Calculated properties

Compound & Space group & System & Theory & Remark & Result \\
\hline
BaSrAg2As2 & P-3m1 & holes & HSE06 + spin-orbit coupling & - & Seebeck coefficient S at room temperature and doping concentration 1e+18 cm⁻³ 263 uV/K; Seebeck coefficient S at room temperature and doping concentration 1e+19 cm⁻³ 125 uV/K; Seebeck coefficient S at room temperature and doping concentration 1e+20 cm⁻³ 56 uV/K \\
monoclinic InTeS & P2$_1$/c, No. 14 & conduction electrons & HSE06 + spin-orbit coupling & - & Seebeck coefficient S at room temperature and doping concentration 1e+18 cm⁻³ -402 uV/K; Seebeck coefficient S at room temperature and doping concentration 1e+19 cm⁻³ -211 uV/K; Seebeck coefficient S at room temperature and doping concentration 1e+20 cm⁻³ -75 uV/K \\
orthorhombic monocalcium gallate & Ama2, No. 40 & holes & HSE06 + spin-orbit coupling & - & Seebeck coefficient S at room temperature and doping concentration 1e+18 cm⁻³ 550 uV/K; Seebeck coefficient S at room temperature and doping concentration 1e+19 cm⁻³ 353 uV/K; Seebeck coefficient S at room temperature and doping concentration 1e+20 cm⁻³ 169 uV/K; Seebeck coefficient S at room temperature and doping concentration 1e+21 cm⁻³ 50 uV/K \\
hexagonal WC & P-6m2 & holes & r2SCAN + spin-orbit coupling & The undoped crystal's own electrons and holes change the coefficient by 10 μV/K or more up to 10²¹ per cm³ at 300 K, up to 10²¹ at 600 K and up to 10²¹ at 900 K, and the second set's often at heavier doping and lower temperature too. Those values hang on the overlap, and on giving electrons and holes the same relaxation time. r2SCAN can close a real gap. HSE06 gives these bands no gap & Seebeck coefficient S at room temperature and doping concentration 1e+18 cm⁻³ 12 uV/K; Seebeck coefficient S at room temperature and doping concentration 1e+19 cm⁻³ 12 uV/K; Seebeck coefficient S at room temperature and doping concentration 1e+20 cm⁻³ 12 uV/K; Seebeck coefficient S at room temperature and doping concentration 1e+21 cm⁻³ 13 uV/K \\